DFT results

Crystal, System, Functional, Remark, Shortest bond length Cu-Cu [Å], Longest bond length Cu-Cu [Å], Bond length Cu-Cl (to the adsorbate) [Å]
adsorbate-free Cu(100), "surface Cu atom (bonded to 8 Cu, and to Cl of the adsorbate; level with the adsorbate-free surface's top heavy atom; one of 4 alike) beside the adsorbed product of the step SiH2Cl2 → SiH2Cl* + Cl*, at a coverage of 0.99/nm²", r2SCAN+rVV10, the product may have lower forms, 2.46, 2.57, 2.47